Calculated properties

We ran ωB97M-V/SMD//B3LYP-D4 on the first intermediate along the aqueous pathway for HF cleavage of the Ti-O bond of Ti(OH)F2-OTi(OH)3 with H3O⁺ present (TiO2 cluster) (3 further explicit waters, etchant at 1 mol/L, its parts already together, a path on which the metal first binds the new group; at this point: with the bond whole and a new group other than water on the metal) and found that its Ti-O Wiberg bond order (bond to the leaving group) is 0.78, its intrinsic atomic orbital charge on the central Ti is 1.61 e and its intrinsic atomic orbital charge on the leaving O is -0.68 e. We ran HSE06 hybrid DFT on Hg on Ga's site in wurtzite GaN (P63mc) (charge +1, spin 1, about Cs symmetry, nucleus: Ga with 4 N at 1.93 to 1.95 Å, 3.91 Å from the atom with the most spin, mean of 2 alike) (remark: the isotropic part lacks core polarization) and found that its isotropic ⁶⁹Ga hyperfine coupling a is -17.4 MHz and its axial ⁶⁹Ga hyperfine coupling b (A∥ = a + 2b) is 1.13 MHz. We ran r2SCAN ΔSCF on r2SCAN+rVV10 geometries on a C atom (bonded to 3 H and Si, and to Hf of the surface) of intact adsorbed SiMe3(NHSiMe3) on clean (001) face of HfO2 in the monoclinic phase (surface concentration Γ = 0.95 nm⁻²) (remark: its lab check passed, but had no case like this; the surface is metastable, as it has a lower form; at best metastable, as a reacted form is lower; a bond of the surface opens) and found that its core-level C 1s binding energy (from the vacuum level of the adsorbate-free surface, calibrated to one measured line) is 290.54 eV. We ran HSE06 (partly with r2SCAN force constants) + T-matrix and Boltzmann transport on the O vacancy in rutile germania (P42/mnm) (charge state 0, orientational average) (remark: the same calculation in r2SCAN missed its lab check; a lower structure may have been missed; this charge state may not be the stable one) and found that its lattice thermal conductivity at 300 K (1e17 defects/cm³) is 52.4 W/(m K), its lattice thermal conductivity at 300 K (1e18 defects/cm³) is 52.1 W/(m K), its lattice thermal conductivity at 300 K (1e19 defects/cm³) is 49.6 W/(m K), its lattice thermal conductivity at 300 K (1e20 defects/cm³) is 37.1 W/(m K) and its lattice thermal conductivity at 300 K (1e21 defects/cm³) is 17.0 W/(m K). We ran HSE06 on r2SCAN geometries on a Zn atom (bonded to 4 O; 3.84 Å from the defect) at interstitial H (charge +1; as a hydroxyl; nearest metals In at 2.6 Å, In at 2.7 Å, In at 2.7 Å, In at 2.8 Å and In at 2.9 Å) in amorphous In-Zn mixed oxide with a molar In-to-Zn ratio of 1:1 (remark: such values missed their lab check; a learned potential made the glass) and found that its quadrupole coupling C_Q of ⁶⁷Zn is 10.0 MHz. When off-center H on the Si site in orthorhombic zirconium disilicide (Cmcm) (Si 4c site with nearest-neighbor Si at 2.60 Å) is calculated with r2SCAN meta-GGA (remark: another form may be the real one), the relaxation volume (216-site supercell) is -0.7 Å³. We ran HSE06 on r2SCAN geometries on an O atom (bonded to 2 Ga and 1 Zn; 3.16 Å from the defect) at an O vacancy holding one H (charge +1; as H on metal; the missing O was bonded to 3 Ga; nearest metals Ga at 1.8 Å, Ga at 2.1 Å, Ga at 2.9 Å, Ga at 3.1 Å and Ga at 3.7 Å) in amorphous Ga-Zn mixed oxide with a molar Ga-to-Zn ratio of 5:1 (remark: such values missed their lab check; a learned potential made the glass; includes a lasting rearrangement of the glass) and found that its quadrupole coupling C_Q of ¹⁷O is 5.46 MHz. When an In atom (with a share of the trapped electrons; neighbours O at 2.07, 2.18, 2.27 and 2.44 Å; nearest metal Ga at 2.59 Å; 2.16 Å from the defect) at an O vacancy holding one H (charge -1; as H on metal; the missing O was bonded to 1 In, 1 Ga and 2 Zn; nearest metals Zn at 1.9 Å, Zn at 2.0 Å, Ga at 2.0 Å, In at 2.2 Å and Zn at 2.8 Å) in a-In–Ga–Zn–O with cation ratio In:Ga:Zn = 1:3:6 is calculated with r2SCAN meta-GGA (remark: such values missed their lab check, which had only other elements; a learned potential made the glass; it may ionize in a larger cell; metals trap two of the electrons, and in HSE06 such forms are almost never as stable as charge +1; the sign means little, as η is near 1), the quadrupole coupling C_Q of ¹¹⁵In is 366 MHz and the field-gradient asymmetry η is 0.86. When a free-standing 2.99 nm thick (111) film of HfN (Fm-3m) (23 atomic layers, both faces Hf-terminated, 300 K, current along [1-21]) is calculated with PBEsol + non-self-consistent spin-orbit coupling on rescaled r2SCAN geometries (remark: not checked against measurements; a slightly lower magnetic state may exist), the ballistic conductance per width is 26.6 G₀/nm, the ballistic conductance per cross-sectional area is 0.692 ×10¹⁵ S/m², the ratio to the bulk's ballistic conductance per area is 0.600 and the ratio to the bulk's conductivity (at the same constant relaxation time) is 0.323. We ran r2SCAN+rVV10 on r2SCAN geometries on an extra tin atom in phosphosilicate glass with a 1:8 P-to-Si ratio (lowest-energy site per supercell, averaged over supercells) (remark: not checked against measurements; the glass is a bond-switching model; charge or spin leaves the guest in some cells; inside a band) and found that its transition level above valence band (+3/+2) is -1.23 eV. When gaseous HfCl4(NCMe) (name: (acetonitrile)tetrachlorohafnium) is calculated with ωB97M-V//ωB97X-D3(BJ) (remark: not checked against measurements), the anion vertical detachment energy (the anion is rearranged) is 3.58 eV. We ran PBE0-D3(BJ)//ωB97X-D3(BJ) on the gas-phase ion-pair formation e⁻ + SnF(hmds) → SnF⁻ + hmds⁺ (rearranged) + e⁻ (hmds: bis(trimethylsilyl)amido) (remark: not checked against measurements) and found that its thermochemical threshold energy at 0 K is 7.94 eV. We ran DFT (PBEsol) on hexagonal cobalt (P63/mmc) (sheared along [0001] on (11-20), cell otherwise free to relax) and found that its strain normal to the plane (at 1.4% shear strain) is 0.0 %, its strain normal to the plane (at 3.5% shear strain) is -0.1 %, its strain normal to the plane (at 7% shear strain) is -0.2 % and its strain normal to the plane (at 10.5% shear strain) is -0.6 %. We ran r2SCAN meta-GGA on a Ga atom (bonded to 4 O and 1 H; to 4 O without the defect; 1.90 Å from the defect) at an O vacancy with one H 2.3 Å away (charge -1; as H on metal; the missing O was bonded to 3 Ga; the metals nearest to the vacant site are Ga at 1.0 Å, Ga at 1.7 Å, Ga at 3.0 Å, Ga at 3.5 Å and Ga at 3.6 Å) in glassy Ga2O3 (remark: such values missed their lab check; a learned potential made the glass; metals trap two of the electrons; includes a lasting rearrangement of the glass) and found that its quadrupole coupling C_Q of ⁷¹Ga is -19.3 MHz and its field-gradient asymmetry η is 0.49. We ran RPBE//rev-vdW-DF2 on dissociation of adsorbed Ni(CH2CHCH2)2 into Ni(CH2CHCH2)(CH2CHCH)* and H* on Si-terminated NiSi2(111) bearing 5.2 CH2CHCH2 per nm² (in-plane cell area 1.15 nm²) (remark: the surface itself rearranges; it may split as it lands; the layer has a lower arrangement that the search missed; the layer rearranges into a higher form than its reference, and a lower one may exist; the search may have missed a lower arrangement of the layer; the reactant is unbound in this method, so this means little) and found that its activation barrier from the adsorbed reactant is 3.08 eV. We ran ωB97M-V/SMD//B3LYP-D4 on the aqueous Ge(SiH3)(OH)2-SiH3 + HF reaction (Ge–Si cleavage, SiGe cluster model) (no-adduct direct mechanism, +1 explicit H2O, 1 M etchant) (remark: this method missed its lab check; ωB97M-V's barriers for Ge and SiGe are far above those from measured etch rates) and found that its gas-phase electronic part of the Gibbs energy barrier at 25 °C is 129.6 kJ/mol, its continuum solvation part of the Gibbs energy barrier at 25 °C is 24.4 kJ/mol, its zero-point part of the Gibbs energy barrier at 25 °C is -5.1 kJ/mol, its thermal enthalpy part of the Gibbs energy barrier at 25 °C is -0.1 kJ/mol and its entropic (-TΔS) part of the Gibbs energy barrier at 25 °C is 43.4 kJ/mol. When a complex of Na substituting for Mg and Ti substituting for Mg in magnesia (ground-state configuration in each charge state) is calculated with HSE06 hybrid DFT (remark: not checked against measurements), the transition level above valence band (0/-1) is 5.38 eV, the pressure coefficient of the transition level's height above the valence band (0/-1) is 20 meV/GPa and the pressure coefficient of the transition level's depth below the conduction band (0/-1) is 45 meV/GPa. We ran RPBE on a N interstitial in monoclinic AuAl (P21/m) (β = 92°) (remark: not checked against measurements; a lower pair with a displaced host atom isn't counted) and found that its formation energy relative to that of N's most stable site (extreme Au-rich limit, where a native defect costs no energy) is 0.70 eV, its formation energy relative to that of N's most stable site (extreme Al-rich limit, where a native defect costs no energy) is 1.56 eV and its formation energy relative to that of N's most stable site (chemical potentials midway between their two extremes) is 1.13 eV. When O-covered InP(110) at a coverage of 16.3 O atoms/nm², starting from the clean surface (surface area of 1.47 nm² per cell) is calculated with RPBE//r2SCAN+rVV10 (remark: a rebuilt layer, which a real surface needn't reach; r2SCAN+rVV10 missed its lab check on level shifts), the shift of the vacuum level from the unmodified surface (against the potential deep in the slab) is 1.20 eV. We ran r2SCAN meta-GGA on an In atom (bonded to 4 O at 2.03 to 2.16 Å) in amorphous In-Zn mixed oxide with a molar In-to-Zn ratio of 5:1 (defect-free quenched configuration #4) (remark: such values missed their lab check, which had only other elements; a learned potential made the glass) and found that its quadrupole coupling C_Q of ¹¹⁵In is 265 MHz and its field-gradient asymmetry η is 0.39. When Bi on Sb's site in Al2SbAs (P-4m2) (an ordered alloy) is calculated with r2SCAN+rVV10 with HSE06 band edges, the only stable charge is 0.00 e. When gaseous Mn(CO)4 (name: tetracarbonylmanganese) is calculated with CCSD(T)//ωB97X-D3(BJ) (remark: not checked against measurements; a ground state's spin is unsure), the vertical electron affinity is 1.56 eV and the adiabatic electron affinity is 2.44 eV. When gaseous Ru(OMe)3 (name: trimethoxoruthenium) is calculated with G0W0@ωB97X-D3(BJ)//ωB97X-D3(BJ) (remark: not checked against measurements), the binding energy of occupied level 7 (counted from the highest, with levels of like energy grouped) is 12.0 eV, the binding energy of occupied level 8 (counted from the highest, with levels of like energy grouped) is 12.2 eV, the binding energy of occupied level 9 (counted from the highest, with levels of like energy grouped) is 15.0 eV, the binding energy of occupied level 10 (counted from the highest, with levels of like energy grouped) is 15.3 eV, the binding energy of occupied level 11 (counted from the highest, with levels of like energy grouped) is 15.3 eV and the binding energy of occupied level 12 (counted from the highest, with levels of like energy grouped) is 15.4 eV. We ran HSE06 hybrid DFT on C substituting for Al in aluminum nitride (total magnetic moment 1 μB for q = -2 and 0 μB for q = -3, metastable configuration at q = -3) (remark: it has rearranged away from the named sites; one charge is never the lowest (negative U)) and found that its transition level above valence band (-2/-3) is 5.20 eV and its transition level below conduction band (-2/-3) is 0.40 eV.